HSE06@PBE run on CdMg4ZnO6 (space group Cm), neutral Cd interstitial, 36-atom cell finished: calculated widest gap near the Fermi level = 1.788 eV, calculated gap between filled and empty levels = 1.768 eV
HISS run on ScInGaN3 (space group C2), neutral In-on-Ga antisite (site 2 of 2), 36-atom cell finished: calculated widest gap near the Fermi level = 3.817 eV, calculated gap between filled and empty levels = 3.817 eV
HSE06 run on orthorhombic calcium orthostannate (space group Pbam, no. 55), Sr(Ca) center, 1/8 substitution finished: calculated widest gap near the Fermi level = 4.446 eV, calculated gap between filled and empty levels = 4.446 eV [observed: undoped Ca2SnO4 (Pbam): band gap 5.05 eV]
GW (G0W0@r2SCAN) run on Cd2ZnS2Se (space group Cm), neutral Se vacancy (site 1 of 2), 24-atom cell finished: calculated widest gap near the Fermi level = 1.968 eV, calculated gap between filled and empty levels = 1.968 eV
HSE06 run on orthorhombic magnesium metasilicate (space group Imm2, no. 44), neutral Mg(Si) center (site 1 of 2), 30-atom supercell finished: calculated widest gap near the Fermi level = 5.614 eV, calculated gap between filled and empty levels = 0.360 eV, net spin moment of the cell = 2 μB, largest spin moment on one atom = 0.570 μB [observed: undoped MgSiO3 (enstatite, Pbca): band gap 8.8 eV (300 K, normal-incidence specular reflectance)]
LDA run on KHSeO3 (space group P-1) finished: calculated widest gap near the Fermi level = 4.341 eV, calculated gap between filled and empty levels = 4.341 eV
OFR2 run on triclinic Ga8B8P11TeSb4 (space group P1, no. 1) finished: calculated widest gap near the Fermi level = 0.570 eV, calculated gap between filled and empty levels = 0.000 eV
PBEsol run on ReO3-type tungsten trioxide, Mn(W) center, 1/8 substitution (remark: doubtful: the moment doesn't fit the electron count, so bands are partly filled on this k-mesh) finished: calculated widest gap near the Fermi level = 0.247 eV, calculated gap between filled and empty levels = 0.000 eV [observed: undoped WO3 (P21/c): band gap 2.68 eV (bulk)]